{"formula": "AlN", "case": "Ti-on-Al substitution adjacent to a Hf-on-Al substitution, charge +1, spin 1/2, about Cs symmetry, nucleus: Al with 4 N at 1.87 to 1.90 Å, 3.17 Å from the atom with the most spin, mean of 2 alike", "xc": "DD-PBE0 on HSE06 geometries", "remark": "the isotropic part lacks core polarization", "a_iso(²⁷Al) [MHz]": 9.30, "²⁷Al anisotropic hyperfine constant b (A∥ = a + 2b) [MHz]": 0.92}
{"formula": "corundum (Al2O3)", "case": "Zn-on-Al substitution adjacent to a Ca-on-Al substitution, charge -1, spin 1/2, about C1 symmetry, nucleus: Al with 6 O at 1.85 to 1.96 Å, 1.91 Å from the atom with the most spin", "xc": "r2SCAN on HSE06 geometries", "remark": "the isotropic part lacks core polarization", "a_iso(²⁷Al) [MHz]": -11.1, "²⁷Al anisotropic hyperfine constant b (A∥ = a + 2b) [MHz]": 1.68}